Calculated properties

TiNb2Se6 (P-3m1) by r2SCAN+rVV10 => elastic shear modulus 27 GPa, Young's modulus E 66 GPa